* Sr<sub>2</sub>SnI<sub>6</sub> (space group No. 166): LDA ΔH<sub>f</sub> -1.76 eV/atom
* Nb<sub>2</sub>Ir<sub>2</sub>In (space group No. 127): MACE-MPA-0 (machine-learned potential) ΔH<sub>f</sub> -0.37 eV/atom
* hexagonal tungsten monocarbide: r2SCAN ΔH<sub>f</sub> -0.22 eV/atom; vs observed: formation enthalpy -38 kJ/mol, or -0.197 eV/atom (298 K)
* Ti<sub>2</sub>TaSn (space group No. 131): r²SCAN+rVV10 ΔH<sub>f</sub> -0.24 eV/atom